First-principles data

With PBEsol + Kubo-Greenwood, we obtain for a random distribution of Ag on the Ta sublattice of cubic Ta (Im3̄m, #229) (12.0 defects per 100 lattice sites, static lattice, directionally averaged) a residual (zero-temperature) resistivity of 57.9 micro-ohm cm and a ρ_res/c (c = defect concentration) of 4.8 μΩ cm per % of sites.
Calculations on amorphous Ni3Si (melt-quenched, begun with parallel moments, atoms at rest, two spin channels in parallel) with PBEsol + Kubo-Greenwood (remark: this method missed its lab check on glasses; spin mixing could raise it; one sample is partly crystalline; a learned potential made the glass) yield a residual electrical resistivity ρ_res of 89.7 micro-ohm cm.
Calculations on a random distribution of F on the Co sublattice of cubic CoSi₂ (Fm3̄m, #225) (Co-site fraction 36%, overall site fraction 12.1/100, no phonons, direction-averaged) with r²SCAN + Kubo-Greenwood on PBEsol geometries (remark: the true value may be far higher, owing to localization; the lattice partly rebuilt itself on relaxing; a cell changed shape, which a film might not allow) yield a residual (zero-temperature) resistivity of 398 micro-ohm cm and a ρ_res/c (c = defect concentration) of 33 μΩ cm per % of sites.
Calculations on randomly placed Sn atoms on Si sites in TiSi2 (Fddd) (6.2 per 100 lattice sites, or 9% of the Si sites, atoms at rest, averaged over directions) with PBEsol + Kubo-Greenwood (remark: the extrapolation to zero broadening is over 20% unsure) yield a residual (zero-temperature) resistivity of 13.1 micro-ohm cm and a ρ_res/c (c = defect concentration) of 2.1 μΩ cm per % of sites.
With r²SCAN + Kubo-Greenwood on PBEsol geometries, we obtain for a random distribution of Ta on the Zr sublattice of cubic ZrN (Fm3̄m, #225) (Zr-site fraction 6%, overall site fraction 2.9/100, no phonons, direction-averaged) (remark: spin-orbit coupling, which is left out, could raise it) a residual (zero-temperature) resistivity of 2.8 micro-ohm cm and a ρ_res/c (c = defect concentration) of 0.97 μΩ cm per % of sites.
Calculations on randomly placed Al vacancies in PtAl2 (Fm-3m) (5.8 per 100 lattice sites, or 9% of the Al sites, atoms at rest, averaged over directions) with LDA + Kubo-Greenwood on PBEsol geometries (remark: over 15% unsure, as the sampled cells differ; spin-orbit coupling, which is left out, would probably raise it; the lattice partly rebuilt itself on relaxing; a cell changed shape, which a film might not allow) yield a residual (zero-temperature) resistivity of 46.0 micro-ohm cm and a ρ_res/c (c = defect concentration) of 7.9 μΩ cm per % of sites.
With r²SCAN + Kubo-Greenwood on PBEsol geometries, we obtain for a random distribution of Ti on the Si sublattice of orthorhombic TiSi (Pnma, #62) (3.1 defects per 100 total sites or 6% of Si sites, initial moments parallel, no phonons, isotropic average, spin-up and spin-down conductivities summed) (remark: spin mixing could raise it; may be somewhat high, as the method gives the perfect crystal a resistivity too; the host has few or slow carriers, so it may be off severalfold; this functional tends to overestimate metals' moments; relaxed without spin) a residual (zero-temperature) resistivity of 146 micro-ohm cm and a ρ_res/c (c = defect concentration) of 47 μΩ cm per % of sites.
Calculations on anti-site disordering in trigonal Cu₂Al₃ (P3̄m1, #164) (long-range order parameter S = 0.00, with 1 fully ordered and 0 fully disordered, static lattice, directionally averaged) with LDA + Kubo-Greenwood on PBEsol geometries (remark: not checked against measurements; the lattice partly rebuilt itself on relaxing; a cell changed shape, which a film might not allow; not fully relaxed) yield a residual (zero-temperature) resistivity of 50.2 micro-ohm cm.
With LDA + Kubo-Greenwood on PBEsol geometries, we obtain for amorphous Ru60Al15N25 (melt-quenched, atoms at rest) (remark: the same calculation in r2SCAN missed its lab check on glasses; its elements have begun to separate, so it may depend on the cell's size; a learned potential made the glass) a residual electrical resistivity ρ_res of 162 micro-ohm cm.
Calculations on anti-site disordering in cubic Al₂La (Fd3̄m, #227) (long-range order parameter S = 0.76, with 1 fully ordered and 0 fully disordered, static lattice, directionally averaged) with r²SCAN + Kubo-Greenwood on PBEsol geometries (remark: not checked against measurements; from only two cells; the lattice partly rebuilt itself on relaxing) yield a residual (zero-temperature) resistivity of 146 micro-ohm cm.
Calculations on a random distribution of I on the Cu sublattice of cubic Cu (Fm3̄m, #225) (5.8 defects per 100 lattice sites, static lattice, directionally averaged) with PBEsol + Kubo-Greenwood (remark: the lattice partly rebuilt itself on relaxing; a cell changed shape, which a film might not allow; not fully relaxed) yield a residual (zero-temperature) resistivity of 48.4 micro-ohm cm and a ρ_res/c (c = defect concentration) of 8.4 μΩ cm per % of sites.
Calculations on anti-site disordering in orthorhombic Co₂Si (Pnma, #62) (LRO parameter S = 0.74 (S = 1 ordered, S = 0 random), ferromagnetic starting moments, static lattice, direction-averaged, two-current model with spin channels in parallel) with r²SCAN + Kubo-Greenwood on PBEsol geometries (remark: not checked against measurements; may be somewhat high, as the method gives the perfect crystal a resistivity too; spin mixing could raise it; the host has few or slow carriers, so it may be off severalfold; any ferromagnetism of this host is weak, and may not be real; this functional tends to overestimate metals' moments) yield a residual (zero-temperature) resistivity of 148 micro-ohm cm.